DFT results

Ni8Sb(110) slab [I4/mmm, No. 139], 10.6 Å thick
functional: vdW-DF-C09
work function: 4.72 eV

La2IrGe, (100) film, about 11 Å thick (on the ordered crystal's own axes)
functional: rVV10
work function: 3.61 eV

CuV5(010) slab [Cmmm, No. 65], 18.0 Å thick
functional: r²SCAN
work function: 4.79 eV

MnAlSi [I4mm], (110) surface, 4.2 Å film
functional: rVV10
work function: 4.42 eV